Simulation summary

Calculations on the reaction O-Si(nPr)Cl2* + H2O → O-Si(nPr)Cl(OH)* + HCl (co-reactant's ligand exchange; following O-H* + Si(nPr)Cl3 → O-Si(nPr)Cl2* + HCl; the grafted Si is bonded to one O of the surface) on amorphous SiO2 with 4.1 OH per nm² (1.45 nm² cell) with r²SCAN+rVV10 (remark: one patch of a glass that a learned potential made) yield a transition-state interatomic distance of the H–Cl bond made in the reaction of 2.32 angstrom, a transition-state interatomic distance of the Si–O bond made in the reaction of 1.97 angstrom, a TS bond length of the O–H bond that is cleaved of 0.97 angstrom, a TS bond length of the Si–Cl bond that is cleaved of 2.24 angstrom and a νi(TS), lower bound of 44 cm^-1.